Calculations on Ba₃SnTe₅ (I4/mcm) with G0W0@r2SCAN (with r2SCAN's spin-orbit coupling added) yield a calculated smallest direct gap from G0W0 with spin-orbit coupling of 0.89 eV and a calculated difference between the direct and fundamental band gaps (G0W0+SOC) of 0.00 eV.

With DFT-r2SCAN, we obtain for Rh₅Ru₂O₁₂ (P1̄) a magnetic moment per atom of 0.00 μB/atom.